Simulation summary

1. orthorhombic MoYN3 (space group Cmcm, No. 63): r2SCAN meta-GGA lowest optical phonon at the zone centre (negative if imaginary) 94.29 cm⁻¹, mean lattice thermal conductivity at 300 K 14.74 W/(m K), mean lattice thermal conductivity at 300 K with a single isotope of each element 14.98 W/(m K)
2. cubic Sc6Mg2O (space group Fm-3m, No. 225): MACE-MPA-0 (machine-learned potential) lowest optical phonon at the zone centre (negative if imaginary) 73.75 cm⁻¹